Calculated properties

- α-cristobalite SiO2(101) with a single-silanol density of 4.9 nm⁻², band of the symmetric Hf-O stretch of O bonded to C and Hf (mixed with the O-C stretch of CH3 bonded to O; one mode per cell) at the reacting site after the step O-Hf(OMe)3* + H2O → O-Hf(OH)(OMe)2* + MeOH (earlier: Hf(OMe)4 monomer binds at O-H and loses OMe as MeOH), 1.6 nm² per periodic cell: rev-vdW-DF2 (remark: the product may have lower forms) mean length of the stretching bonds 1.914 Å